crystal & symmetry & system & method & remark & Seebeck coefficient at 600 K and a carrier concentration of 1e+18 cm⁻³ [uV/K] & Seebeck coefficient at 600 K and a carrier concentration of 1e+19 cm⁻³ [uV/K] & Seebeck coefficient at 600 K and a carrier concentration of 1e+20 cm⁻³ [uV/K] & Seebeck coefficient at 600 K and a carrier concentration of 1e+21 cm⁻³ [uV/K] \\
\hline
ordered Hg₀.₂₅Zn₀.₇₅O & Pmn2₁ & p-type transport & r²SCAN + spin-orbit coupling & The undoped crystal's own electrons and holes change the coefficient by 10 μV/K or more up to 10¹⁹ per cm³ at 300 K, up to 10²⁰ at 600 K and up to 10²⁰ at 900 K, and the second set's often at heavier doping and lower temperature too. Those values, of which some even have their sign reversed, hang on the gap, and on giving electrons and holes the same relaxation time. r2SCAN usually makes a gap too narrow. HSE06 gives these bands a gap of 1.22 eV & -104 & -54 & 261 & 157 \\
Bi₆HfO₈(PO₄)₂ & C2 & p-type transport & HSE06 + spin-orbit coupling & - & 760 & 561 & 363 & 169 \\
Mg6Ge2Si & Immm & electrons & HSE06 + spin-orbit coupling & - & -366 & -325 & -157 & -64 \\
SrAgScSe₃ & P2₁/m & p-type transport & r²SCAN + spin-orbit coupling & The undoped crystal's own electrons and holes change the coefficient by 10 μV/K or more up to 10¹⁸ per cm³ at 900 K, and the second set's often at heavier doping and lower temperature too. Those values hang on the gap, and on giving electrons and holes the same relaxation time. r2SCAN usually makes a gap too narrow. HSE06 gives these bands a gap of 1.40 eV & 574 & 377 & 192 & 49 \\